First-principles data

[DFT (PBEsol)] copper(I) bromide in #186 (remark: doubtful): linear thermal expansion coefficient perpendicular to the c axis at 300 K = 11.27 10⁻⁶/K; vs observed: CuBr (F-43m): linear thermal expansion coefficient 19 10⁻⁶/K (293 to 423 K)